HSE06 run on ordered AlSb0.125As0.875 (F-43m, cubic), Cr atom occupying an Al lattice site (Cr_Al), ordered alloy, 16e site, 3 As + 1 Sb neighbours at a mean 2.49 Å (remark: this method missed its lab check) finished: upper limit of the stable charge-state range = 1 e, lowest stable defect charge state = -1 e
HSE06 run on ordered In0.5Al0.5P (P-4m2, tetragonal), interstitial Mg atom (Mg_i) (remark: a further charge may be stable; a lower state may be missing; this method missed its lab check) finished: upper limit of the stable charge-state range = 2 e
HSE06 run on ordered In0.25Al0.75P (P-43m, cubic), Pd atom occupying an In lattice site (Pd_In), ordered alloy finished: upper limit of the stable charge-state range = 1 e, lowest stable defect charge state = -2 e
HSE06 run on ordered AlSb0.5As0.5 (P-4m2, tetragonal), B atom occupying a Sb lattice site (B_Sb), ordered alloy (remark: a further charge may be stable) finished: upper limit of the stable charge-state range = 0.00 e, lowest stable defect charge state = -2 e
HSE06 run on alpha-TeO2 (P41212), Mn on Te's site (remark: a charge may not be stable; this method missed its lab check) finished: upper limit of the stable charge-state range = 3 e
r2SCAN+rVV10 with HSE06 band edges run on Mg3CdTe4 (P-43m), Cr on Cd's site, an ordered alloy (remark: this method missed its lab check) finished: upper limit of the stable charge-state range = 1 e, lowest stable defect charge state = -1 e
r2SCAN with HSE06 band edges run on rhombohedral BaTiO3 (R3m), interstitial Pd (remark: a lower state may be missing; a further charge may be stable) finished: upper limit of the stable charge-state range = 4 e, lowest stable defect charge state = 0.00 e
DD-RSH-CAM run on ordered In0.25Al0.75As (P-43m, cubic), interstitial Li atom (Li_i), ordered alloy (remark: a lower state may be missing; this method missed its lab check) finished: upper limit of the stable charge-state range = 1 e, lowest stable defect charge state = 0.00 e
r2SCAN with HSE06 band edges run on ordered ZnSe0.25S0.75 (P-43m, cubic), interstitial Pt atom (Pt_i), ordered alloy (remark: a lower state may be missing) finished: upper limit of the stable charge-state range = 2 e, lowest stable defect charge state = 0.00 e
HSE06 run on cubic BAs, Mn atom occupying a B lattice site (Mn_B) (remark: this method missed its lab check) finished: upper limit of the stable charge-state range = 1 e, lowest stable defect charge state = -1 e
DD-RSH-CAM run on ordered Ga0.5Al0.5Sb (P-4m2, tetragonal), W atom occupying a Ga lattice site (W_Ga), ordered alloy finished: upper limit of the stable charge-state range = 1 e, lowest stable defect charge state = -1 e
DD-RSH-CAM run on ordered Ga0.75Al0.25P (P-43m, cubic), Zr atom occupying a Ga lattice site (Zr_Ga), ordered alloy (remark: this method missed its lab check) finished: upper limit of the stable charge-state range = 1 e
DD-RSH-CAM run on zircon (ZrSiO4), interstitial Pt atom (Pt_i) (remark: a further charge may be stable; a lower state may be missing; this method missed its lab check) finished: upper limit of the stable charge-state range = 4 e
DD-RSH-CAM run on B-Nb2O5 (C2/c, monoclinic), Ag atom occupying a Nb lattice site (Ag_Nb) (remark: a further charge may be stable) finished: upper limit of the stable charge-state range = 6 e, lowest stable defect charge state = -4 e
HSE06 run on ordered GeSe0.25S0.75 (P-1, triclinic), Pd atom occupying a Ge lattice site (Pd_Ge), at the 2i position of the ordered alloy, a site surrounded by 2 S and 1 Se atoms at 2.48 Å on average finished: upper limit of the stable charge-state range = 0.00 e, lowest stable defect charge state = -2 e
r2SCAN+rVV10 with HSE06 band edges run on orthorhombic Sb2Se3 (Pnma, orthorhombic), Ag atom occupying a Sb lattice site (Ag_Sb), at the 4c position, 6 × Se at ⟨d⟩ = 2.95 Å finished: upper limit of the stable charge-state range = 1 e